{"compound": "monoclinic Ga2O3", "system": "Ca–Fe complex (Ca_Ga–Fe_Ga), charge +1, spin 3/2, on the Ga site with 6 O at a mean 2.00 Å and the Ga site with 6 O at a mean 2.00 Å, about C1 symmetry, nucleus: Ca with 6 O at 2.14 to 2.35 Å, part of the defect, 3.13 Å from the atom with the most spin", "method": "HSE06", "remark": "the ground state is unsure", "quadrupole coupling eQVzz/h of ⁴³Ca [MHz]": -4.32, "field-gradient asymmetry η": 0.50, "net spin on the atom (in its Voronoi cell) [electrons]": 0.003, "net s spin on the atom (in its PAW sphere) [electrons]": 0.003, "net p spin on the atom (in its PAW sphere) [electrons]": 0.001}